Computed values

rev-vdW-DF2 run on SiH2Cl2 adsorbed on Si-terminated IrSi(011) (axes b < a < c) precovered with 10.2 F per nm², 1.57 nm² cell (remark: the surface itself rearranges; the layer rearranges into a lower form than its reference; an adsorbed state may be short-lived; it may split as it lands; the layer has a lower arrangement that the search missed; the search may have missed a lower arrangement of the layer; may include a further rebuilding of the surface) finished: nearest surface Ir distance from adsorbate H = 1.98 Å, Cl-Si bond length of the adsorbed species = 2.03 Å, maximum Si–H bond distance in the adsorbate = 1.59 Å